DFT results

Compound	Space group	Method	Result
LiNbO2	P63/mmc	r²SCAN	mean Bader basin volume V$_{Bader}$ of Li 2.9 Å3; mean Bader basin volume V$_{Bader}$ of Nb 11.2 Å3; mean Bader basin volume V$_{Bader}$ of O 12.0 Å3
orthorhombic LaYNiPd	Amm2	r²SCAN	mean Bader basin volume V$_{Bader}$ of La 23.0 Å3; mean Bader basin volume V$_{Bader}$ of Y 17.2 Å3; mean Bader basin volume V$_{Bader}$ of Ni 23.7 Å3; mean Bader basin volume V$_{Bader}$ of Pd 26.8 Å3
orthorhombic Na$_2$PbTeSe	Cmcm	r2SCAN+rVV10	mean Bader basin volume V$_{Bader}$ of Na 10.9 Å3; mean Bader basin volume V$_{Bader}$ of Pb 31.5 Å3; mean Bader basin volume V$_{Bader}$ of Te 61.9 Å3; mean Bader basin volume V$_{Bader}$ of Se 41.6 Å3
orthorhombic Ni$_5$Ge$_2$	Cccm	r²SCAN	mean Bader basin volume V$_{Bader}$ of Ni 10.9 Å3; mean Bader basin volume V$_{Bader}$ of Ge 13.1 Å3